DFT results

amorphous Ga-Zn oxide (Ga:Zn = 1:2), Zn atom (neighbours O at 1.90, 1.96 and 2.00 Å; H at 1.67 Å; nearest metal Zn at 3.01 Å; 1.67 Å from the defect) at interstitial H (charge -1; as H on metal; nearest metals Zn at 1.7 Å, Zn at 1.8 Å, Zn at 2.7 Å, Zn at 3.0 Å and Zn at 3.3 Å) / r2SCAN ΔSCF (remark: not checked against measurements; a learned potential made the glass; usually not the lowest form at this charge; includes a lasting rearrangement of the glass; without the cell's charged background, about 0.2 eV higher per unit of positive charge) / Zn 2p chemical shift in binding energy, referenced to the average of all Zn sites in the defect-free film: -0.42 eV
amorphous Ga-Zn-O with Ga:Zn = 1:1, Zn atom (with a share of the trapped electrons; neighbours O at 1.96, 2.08 and 2.09 Å; nearest metal Zn at 2.39 Å; 1.78 Å from the defect) at an O vacancy holding one H (charge -1; as H on metal; the missing O was bonded to 1 Ga and 3 Zn; nearest metals Zn at 1.7 Å, Ga at 1.7 Å, Zn at 1.8 Å, Zn at 2.1 Å and Zn at 3.7 Å) / LAK ΔSCF on r2SCAN geometries (remark: not checked against measurements; a learned potential made the glass; it may ionize in a larger cell; metals trap two of the electrons; without the cell's charged background, about 0.2 eV higher per unit of positive charge) / Zn 2p chemical shift in binding energy, referenced to the average of all Zn sites in the defect-free film: -0.72 eV
amorphous In-Zn-O with In:Zn = 2:1, metal with a share of the trapped electrons at interstitial H (charge -1; with two electrons trapped on metals) / r2SCAN ΔSCF (remark: not checked against measurements; a learned potential made the glass; without the cell's charged background, about 0.2 eV higher per unit of positive charge; most sites may ionize in a larger cell; some sites aren't minima in HSE06; some sites include a lasting rearrangement of the glass; most sites are probably less stable than at charge +1) / Zn 2p core-level shift (CLS) averaged over 6 Zn sites and referenced to the mean Zn binding energy in the defect-free film: -0.07 eV / minimum Zn 2p core-level binding-energy shift over 6 Zn sites (relative to the Zn mean in the defect-free film): -0.43 eV / ΔBE(Zn 2p) relative to the Zn mean in the defect-free film (max of 6 Zn sites): 0.31 eV
InGaZnO<sub>4</sub> quenched into the amorphous state at 3 K ps⁻¹, Zn atom (neighbours O at 1.99, 2.00 and 2.13 Å; H at 1.65 Å; nearest metal Zn at 2.64 Å; 1.65 Å from the defect) at an O vacancy holding one H (charge -1; as H on metal; the missing O was bonded to 2 Ga and 2 Zn; nearest metals Ga at 1.6 Å, Zn at 1.7 Å, Zn at 2.0 Å, Ga at 2.5 Å and Zn at 3.4 Å) / LAK ΔSCF on r2SCAN geometries (remark: not checked against measurements; a learned potential made the glass; it may ionize in a larger cell; metals trap two of the electrons, and in HSE06 such forms are almost never as stable as charge +1; without the cell's charged background, about 0.2 eV higher per unit of positive charge) / Zn 2p chemical shift in binding energy, referenced to the average of all Zn sites in the defect-free film: -0.25 eV
amorphous Ga-Zn-O with Ga:Zn = 1:5, Zn atom (with a share of the trapped electrons; neighbours O at 1.99, 2.03 and 2.13 Å; nearest metal Ga at 2.47 Å; 2.48 Å from the defect) at interstitial H (charge -1; as a hydroxyl; nearest metals Zn at 2.4 Å, Ga at 2.4 Å, Zn at 2.5 Å, Zn at 2.7 Å and Zn at 2.7 Å) / r2SCAN ΔSCF (remark: not checked against measurements; a learned potential made the glass; metals trap two of the electrons, and in HSE06 such forms are almost never as stable as charge +1; includes a lasting rearrangement of the glass; without the cell's charged background, about 0.2 eV higher per unit of positive charge) / Zn 2p chemical shift in binding energy, referenced to the average of all Zn sites in the defect-free film: 0.08 eV
amorphous In-Zn-O with In:Zn = 1:2, Zn atom (with a share of the trapped electrons; neighbours O at 1.91 and 1.98 Å; nearest metal Zn at 2.46 Å; 1.92 Å from the defect) at an O vacancy holding one H (charge -1; as H on metal; the missing O was bonded to 5 Zn; nearest metals Zn at 1.8 Å, Zn at 1.9 Å, Zn at 2.1 Å, Zn at 2.2 Å and Zn at 2.3 Å) / r2SCAN ΔSCF (remark: not checked against measurements; a learned potential made the glass; it may ionize in a larger cell; metals trap two of the electrons, and in HSE06 such forms are almost never as stable as charge +1; without the cell's charged background, about 0.2 eV higher per unit of positive charge) / Zn 2p chemical shift in binding energy, referenced to the average of all Zn sites in the defect-free film: -0.22 eV
amorphous InGaZnO_x (In/Ga/Zn molar ratio 5/1/6), Zn atom (with a share of the trapped electrons; neighbours O at 1.95, 1.96 and 2.05 Å; nearest metal Ga at 2.65 Å; 1.91 Å from the defect) at an O vacancy holding one H (charge -1; as H on metal; the missing O was bonded to 1 In, 1 Ga and 2 Zn; nearest metals Ga at 1.5 Å, Zn at 1.9 Å, In at 2.0 Å, Zn at 2.7 Å and Zn at 2.8 Å) / r2SCAN ΔSCF (remark: not checked against measurements; a learned potential made the glass; it may ionize in a larger cell; metals trap two of the electrons, and in HSE06 such forms are almost never as stable as charge +1; without the cell's charged background, about 0.2 eV higher per unit of positive charge) / Zn 2p chemical shift in binding energy, referenced to the average of all Zn sites in the defect-free film: 0.29 eV
amorphous In-Ga-Zn oxide (In:Ga:Zn = 1:1:2), Zn atom (with a share of the trapped electrons; neighbours O at 1.94, 2.05 and 2.23 Å; nearest metal In at 2.68 Å; 1.95 Å from the defect) at an O vacancy with one H 4.8 Å away (charge -1; as H on metal; the missing O was bonded to 1 In and 2 Zn; the metals nearest to the vacant site are In at 1.4 Å, Zn at 2.0 Å, Zn at 2.5 Å, Zn at 3.1 Å and Zn at 3.3 Å) / r2SCAN ΔSCF (remark: not checked against measurements; a learned potential made the glass; metals trap two of the electrons, and in HSE06 such forms are almost never as stable as charge +1; without the cell's charged background, about 0.2 eV higher per unit of positive charge) / Zn 2p chemical shift in binding energy, referenced to the average of all Zn sites in the defect-free film: 0.06 eV
amorphous InGaZnO_x (In/Ga/Zn molar ratio 3/2/1), Zn atom (neighbours O at 1.93, 1.95, 2.00 and 2.02 Å; nearest metal Ga at 3.14 Å), defect-free, melt-quenched sample 7 / r2SCAN ΔSCF (remark: not checked against measurements; a learned potential made the glass) / Zn 2p chemical shift in binding energy, referenced to the average of all Zn sites in the defect-free film: 0.32 eV
amorphous InGaZnO_x (In/Ga/Zn molar ratio 1/3/6), Zn atom (with a share of the trapped electrons; neighbours O at 1.94, 1.99 and 2.01 Å; nearest metal In at 2.61 Å; 2.53 Å from the defect) at an O vacancy holding one H (charge -1; as H on metal; the missing O was bonded to 1 Ga and 2 Zn; nearest metals Ga at 1.8 Å, Zn at 1.9 Å, Zn at 2.5 Å, Ga at 2.9 Å and Zn at 3.4 Å) / LAK ΔSCF on r2SCAN geometries (remark: not checked against measurements; a learned potential made the glass; it may ionize in a larger cell; metals trap two of the electrons, and in HSE06 such forms are almost never as stable as charge +1; without the cell's charged background, about 0.2 eV higher per unit of positive charge) / Zn 2p chemical shift in binding energy, referenced to the average of all Zn sites in the defect-free film: -0.30 eV